Formula & Symmetry & Theory & Calculated band gap [eV] \\
\hline
monoclinic NbTaLu2O8 & P2 & HSE06 hybrid DFT & 5.1 \\
rhombohedral ZnHgMg2S4 & R3m & DFT (PBEsol) & 1.1 \\